Computed values

| compound | symmetry | system | functional | remark | density of states within about 0.4 eV of the Fermi level [states/eV per atom] |
|---|---|---|---|---|---|
| S2 Se2 Ta1 W1 | P-6m2, No. 187 | niobium on the tantalum site (Nb_Ta), 1 in every 4 substituted | PBE+D3(BJ) | doubtful | 0.386 |